Simulation summary

r2SCAN gives MoNTa (P4/nmm, no. 129) (remark: doubtful: it includes the strain energy of another functional's geometry) a heat of formation of -0.89 eV atom⁻¹.

PBEsol predicts that AuO₆ScZr₂ (I4̄2m, no. 121) has a heat of formation of -2.67 eV atom⁻¹.

r2SCAN predicts that Na2InScF6 (Fm-3m) (remark: doubtful: it includes the strain energy of another functional's geometry) has a heat of formation of -3.03 eV atom⁻¹.

PBE predicts that Al₄Co₁₅Ta (P4/mmm, no. 123) has a heat of formation of -0.20 eV atom⁻¹.

TPSS predicts that Ge₃Sb₄ (P6₃/m, no. 176) (remark: doubtful: it includes the strain energy of another functional's geometry) has a heat of formation of 0.25 eV atom⁻¹.

PBE gives AlMn₂O₄ (Imma, no. 74) a heat of formation of -1.98 eV atom⁻¹.

PBE gives a sheet of VSnS4 (remark: doubtful: it includes the strain energy of another functional's geometry) a heat of formation of -0.51 eV atom⁻¹.

TPSS gives CuGa5Se8 (F-43m) (remark: doubtful: it includes the strain energy of another functional's geometry) a heat of formation of -0.46 eV atom⁻¹.